zinc-blende GaP, interstitial N atom by DD-RSH-CAM → distance from the N atom to its nearest neighbour, P (charge +1) 1.69 Å, distance from the N atom to its nearest neighbour, P (charge 0) 1.61 Å, distance from the N atom to its nearest neighbour, P (charge -1) 1.62 Å
ZB InP, interstitial N atom by r²SCAN+rVV10 → distance from the N atom to its nearest neighbour, P (charge 0) 1.62 Å